compound & system & method & remark & result \\
\hline
clean (0001) surface of ruthenium & reaction Ru(tmm)(CO)3 → C7H5O3Ru* + H* (by C-H scission; Ru(tmm)(CO)3 = tricarbonyl(trimethylenemethane)ruthenium) at a full inhibitor layer of HCOOH (bound by HCOOH → CHO2* + ½ H2; 7.6 per nm²), A = 1.57 nm² per cell & optB88-vdW//r2SCAN+rVV10 & not checked against measurements; a higher saddle may lie on the way; an unconfirmed saddle; the inhibitors move aside, over an unknown barrier & transition-state energy (relative to the separated reactants) 2.55 eV; activation barrier (from the adsorbed state) 3.23 eV; shift of the transition-state energy by the inhibitor (inhibited less uninhibited surface, each at its best site) 5.27 eV \\
methylated amorphous SiO2 (a model of SiOCH), with 2.8 Si-CH3 and 1.4 OH per nm², carrying the product of O-H* + MoOF4 → O-MoOF3* + HF & reaction MoOF3* + H2 → MoHF3(OH)*, 1.45 nm² cell & optB88-vdW//r2SCAN+rVV10 & not checked against measurements; one patch of a glass that a learned potential made; the reference surface relaxed to a lower form; the slab may have a lower form & transition-state energy (relative to the separated reactants) 2.09 eV; reaction energy (from the separated reactants to the adsorbed products) 1.07 eV \\
bare W(110) & reaction Ru(acac)2(CO)2 → C12H13O6Ru* + H* (by C-H scission; Ru(acac)2(CO)2 = bis(acetylacetonato)dicarbonylruthenium), 1.48 nm² cell & optB88-vdW//r2SCAN+rVV10 & r2SCAN+rVV10 missed its lab check on barriers; a lower path may exist & transition-state energy (relative to the separated reactants) -3.41 eV \\
amorphous HfO2 surface bearing 6.7 OH groups per nm² & reaction O-H* + Hf(MeCp)2Me(OMe) → O-Hf(MeCp)2Me* + MeOH (Hf(MeCp)2Me(OMe) = methoxo(methyl)bis(methylcyclopentadienyl)hafnium) at a full inhibitor layer of acetic acid (bound by AcOH + OH* → C2H3O2* + H2O; 6.7 per nm²), less one molecule per cell,, A = 1.19 nm² per cell & ωB97M-V//r2SCAN+rVV10 & not checked against measurements; a surface atom is drawn up, over an unknown barrier; an unconfirmed saddle; one patch of a glass that a learned potential made & transition-state energy (relative to the separated reactants) 0.45 eV; activation barrier (from the adsorbed state) 1.33 eV; shift of the transition-state energy by the inhibitor (inhibited less uninhibited surface, each at its best site) 1.19 eV \\
amorphous Al2O3 with 7.2 OH per nm² & reaction [C5H7O2]* + Hf(NMe2)4 → NMe2* + [C5H7O2]Hf(NMe2)3* (Hf(NMe2)4 = tetrakis(dimethylamido)hafnium) at a full inhibitor layer of acetylacetone (enol) (bound by Hacac + OH* → C5H7O2* + H2O; 3.6 per nm²), 1.11 nm² cell & optB88-vdW//r2SCAN+rVV10 & not checked against measurements; a higher saddle may lie on the way; from a constrained structure, not a true saddle; one patch of a glass that a learned potential made; the slab has a lower form & transition-state energy (relative to the separated reactants) 0.55 eV; activation barrier (from the adsorbed state) 1.48 eV \\
bare Mo(110) & reaction Mo(NtBu)2(NMe2)2 → Mo(NtBu)(NMe2)2* + NtBu* (Mo(NtBu)2(NMe2)2 = bis(tert-butylimido)bis(dimethylamido)molybdenum) at a full inhibitor layer of butylphosphonic acid (bound by BuPO3H2 → PC4H10O3* + ½ H2; 5.9 per nm²), less one molecule per cell,, 1.54 nm² cell & optB88-vdW//r2SCAN+rVV10 & not checked against measurements; a structure isn't fully relaxed; a surface atom is drawn up, over an unknown barrier; from a constrained structure, not a true saddle; its electronic state is in doubt; the reference layer relaxed to a lower form & transition-state energy (relative to the separated reactants) 6.40 eV; activation barrier (from the adsorbed state) 7.31 eV; shift of the transition-state energy by the inhibitor (inhibited less uninhibited surface, each at its best site) 10.62 eV \\
wurtzite-type CoO(0001) surface with a bridging OH coverage of 5.7 nm⁻² (model of the native oxide of Co) & reaction HfCl4 → HfCl3* + Cl* at a full inhibitor layer of butanethiol (bound by BuSH + OH* → C4H9S* + H2O; 5.7 per nm²), less one molecule per cell,, A = 1.40 nm² per cell & HSE06-D3(BJ)//r2SCAN+rVV10 & not checked against measurements; from a constrained structure, not a true saddle; the top may be a constrained point on the way into the layer & transition-state energy (relative to the separated reactants) 0.42 eV; shift of the transition-state energy by the inhibitor (inhibited less uninhibited surface, each at its best site) 3.39 eV \\
a-SiO_x with x = 1.5 (simulation cell: Si44O66) & reaction Si-Si + H2O → Si-OH + H-Si of one molecule with one Si-Si bond, selected typical bond: 2.31 Å, target Si coordination: 1 O and 3 Si, leaving Si coordination: 3 O and 1 Si, angles to the bond at the leaving atom: 105°, 111°, 116° & rev-vdW-DF2 on r2SCAN+rVV10 geometries & barely checked against measurements; the glass is a bond-switching model; other bonds change too; probably about 0.2 eV too low, to judge by coupled cluster on molecules & transition-state energy (relative to the free gas and the empty glass) 1.82 eV; activation barrier (from the molecule's lowest state beside the bond) 2.35 eV \\
NH2/NH-terminated β-Si3N4(0001) (6.0 NH2 nm⁻², 6.0 NH nm⁻²) & reaction N-H* + SiHCl3 → N-SiHCl2* + HCl (first ligand exchange), A = 1.50 nm² per surface cell & rev-vdW-DF2//r2SCAN+rVV10 & r2SCAN+rVV10 missed its lab check on barriers; a lower path may exist & transition-state energy (relative to the separated reactants) -0.20 eV; reverse barrier (from the adsorbed products) 0.46 eV \\
clean (111) surface of copper & reaction C3H7Cl2Si* + H2 → C3H8Cl2Si + H* at a full inhibitor layer of trichloro(propyl)silane (bound by Si(nPr)Cl3 → SiC3H7Cl2* + Cl*; 2.0 per nm²), A = 1.48 nm² per cell & optB88-vdW//r2SCAN+rVV10 & r2SCAN+rVV10 missed its lab check on layers' densities and losses & transition-state energy (relative to the separated reactants) 0.77 eV; largest barrier from a minimum on the path itself 0.43 eV; reaction energy (from the separated reactants to the adsorbed products) 0.02 eV; reaction energy (from the separated reactants to the separated products) 1.02 eV; desorption energy of the gaseous product 1.00 eV \\
bare (100) face of TiN & reaction [C2H3O2]* + Ru(C6H6)(chd) → [C2H3O2]Ru(C6H6)* + chd (Ru(C6H6)(chd) = (benzene)(1,3-cyclohexadiene)ruthenium) at a full inhibitor layer of acetic acid (bound by AcOH → C2H3O2* + ½ H2; 5.6 per nm²), less one molecule per cell,, A = 1.78 nm² per cell & optB88-vdW//r2SCAN+rVV10 & not checked against measurements; from a constrained structure, not a true saddle; its electronic state is in doubt & transition-state energy (relative to the separated reactants) 2.86 eV; activation barrier (from the adsorbed state) 4.09 eV \\